Compound	Symmetry	System	Theory	Remark	Result	experiment
layered hexagonal Al0.67Sc0.33N doped with 4.17 cat% In, held flat	-	stress-free, one quasi-random Al30Sc16In2N48 cell	r²SCAN+rVV10	not checked against measurements	a-axis lattice parameter 3.446 Å; cell length c 4.317 Å	-
wz-Al0.75Sc0.25N alloyed with As at an anion fraction of 4.17%	-	stress-free, one quasi-random Al36Sc12N46As2 cell	DFT (LDA)	not checked against measurements	a-axis lattice parameter 3.235 Å; cell length c 4.992 Å	-
wurtzite-structure Al0.75Sc0.25N with 12.5% cation-site occupancy by silicon and 4.17% charge-compensating metal-site vacancies	-	stress-free, one quasi-random Al28Sc12Si6N48 cell	DFT (LDA)	not checked against measurements	a-axis lattice parameter 3.205 Å; cell length c 4.861 Å	-
polar orthorhombic (Pca21) Hf0.5Zr0.5O2 with Ba on 3.12% of the cation sites and compensating vacancies on 1.56% of the O sites	-	(111) film at +2% biaxial strain, one quasi-random Zr16Hf15BaO63 cell	DFT-PBEsol	not checked against measurements	a-axis lattice parameter 5.307 Å; cell parameter b 5.081 Å; cell length c 5.113 Å	-
zinc blende GaN with Mg on 12.5% of the cation sites and Si on 12.5% of the cation sites	-	stress-free, one quasi-random Ga36Mg6Si6N48 cell	DFT-PBEsol	not checked against measurements	a-axis lattice parameter 4.478 Å	-
B2 PdCu	Pm-3m	-	RPBE	-	a-axis length 3.0461 Å	a = 2.994 Å (CsCl type)
Zn-Si co-doped wurtzite AlN with 16.7% Zn and 16.7% Si on the cation sites	-	stress-free, one quasi-random Al32Zn8Si8N48 cell	DFT-HSE06	not checked against measurements	a-axis lattice parameter 3.102 Å; cell length c 4.996 Å	-
Hf0.5Zr0.5O2:Sm (Pca2₁, 6.25% cation-site substitution, 1.56% of O sites vacant for charge balance)	-	stress-free, one quasi-random Hf15Zr15Sm2O63 cell	DFT-HSE06	not checked against measurements	a-axis lattice parameter 5.279 Å; cell parameter b 5.068 Å; cell length c 5.107 Å	-
Sr-Ti codoped zincblende GaN with 12.5% and 12.5% of the cations replaced, respectively	-	stress-free, one quasi-random Ga36Sr6Ti6N48 cell	DFT-r2SCAN	not checked against measurements	a-axis lattice parameter 4.638 Å	-
polar Pca2₁ HfO2 with anion-site N at 3.12% and charge-compensating O vacancies at 1.56% of the O sites	-	(111) film at 0% biaxial strain, Hf32O61N2 cell	DFT-r2SCAN	not checked against measurements	a-axis lattice parameter 5.253 Å; cell parameter b 5.032 Å; cell length c 5.075 Å	-
CaNi2Ge2	No. 139	-	DFT-PBEsol	-	a-axis length 4.028 Å; cell length c 9.9086 Å	-
layered hexagonal GaN doped with 16.7 cat% La, held flat	-	stress-free, one quasi-random Ga40La8N48 cell	DFT (LDA)	not checked against measurements	a-axis lattice parameter 3.423 Å; cell length c 4.905 Å	-
wurtzite AlN with C on 2.08% of the anion sites and O on 2.08% of the anion sites	-	stress-free, Al48CN46O cell	DFT-r2SCAN	not checked against measurements	a-axis lattice parameter 3.113 Å; cell length c 4.983 Å	-
wz-Al0.67Sc0.33N with a cation-site Lu concentration of 2.08%	-	stress-free, one quasi-random Al31Sc16LuN48 cell	DFT-PBEsol	not checked against measurements	a-axis lattice parameter 3.282 Å; cell length c 4.975 Å	-
layered hexagonal Al0.67Sc0.33N doped with 16.7 cat% Ga, held flat	-	clamped to the wurtzite phase's (0001) plane at -2% biaxial strain, one quasi-random Al24Sc16Ga8N48 cell	DFT (LDA)	not checked against measurements	a-axis lattice parameter 3.184 Å; cell length c 4.607 Å	-
layered hexagonal (held flat) GaN with Mg on 33.3% of the cation sites and Ta on 16.7% of the cation sites	-	stress-free, one quasi-random Ga24Mg16Ta8N48 cell	DFT-r2SCAN	not checked against measurements	a-axis lattice parameter 3.477 Å; cell length c 4.437 Å	-
polar orthorhombic (Pca21) ZrO2 with Cd on 9.38% of the cation sites and compensating vacancies on 4.69% of the O sites	-	stress-free, one quasi-random Zr29Cd3O61 cell	DFT-PBEsol	not checked against measurements; the polar phase is strongly distorted	a-axis lattice parameter 5.227 Å; cell parameter b 5.075 Å; cell length c 5.127 Å	-
perovskite SrTiO3 with 1 Zn and 2 Nb both substituting for Ti per 8 formula units	-	lowest arrangement found, stress-free, space group P4, pseudocubic axes a ≤ b ≤ c	DFT (LDA)	not checked against measurements; functionals give different space groups	cell length a 3.867 Å; unit-cell edge length b 3.867 Å; unit-cell dimension c 3.936 Å; volume per formula unit 58.86 Å^3; mean interoctahedral B–X–B bond angle 169.0 degrees	-
polar orthorhombic (Pca21) HfO2 with Tm on 12.5% of the cation sites and compensating vacancies on 3.12% of the O sites	-	stress-free, one quasi-random Hf28Tm4O62 cell	DFT-HSE06	not checked against measurements	a-axis lattice parameter 5.253 Å; cell parameter b 5.068 Å; cell length c 5.118 Å	-
polar orthorhombic (Pca21) Hf0.5Zr0.5O2 with Ce on 6.25% of the cation sites	-	(111) film at +3% biaxial strain, one quasi-random Hf15Zr15Ce2O64 cell	DFT (LDA)	not checked against measurements	a-axis lattice parameter 5.277 Å; cell parameter b 5.093 Å; cell length c 5.092 Å	-
polar orthorhombic (Pca21) ZrO2 with uncompensated vacancies on 1.56% of the O sites	-	(111) film at 0% biaxial strain, Zr32O63 cell	r²SCAN+rVV10	not checked against measurements	a-axis lattice parameter 5.268 Å; cell parameter b 5.062 Å; cell length c 5.075 Å	-
layered hexagonal (held flat) Al0.75Sc0.25N with B on 8.33% of the cation sites	-	clamped to the wurtzite phase's (0001) plane at +2% biaxial strain, one quasi-random Al32Sc12B4N48 cell	DFT (LDA)	not checked against measurements	a-axis lattice parameter 3.250 Å; cell length c 4.380 Å	-
charge-compensated Ga/Sc co-doped polar orthorhombic ZrO2 (Pca2_1) with Ga on 3.12% and Sc on 3.12% of cation sites and vacancies on 1.56% of O sites	-	stress-free, one quasi-random Zr30GaScO63 cell	r²SCAN+rVV10	not checked against measurements	a-axis lattice parameter 5.257 Å; cell parameter b 5.055 Å; cell length c 5.084 Å	-
A15 Zr3Au	-	-	DFT-r2SCAN	-	a-axis length 5.509 Å	a = 5.482 Å (A15)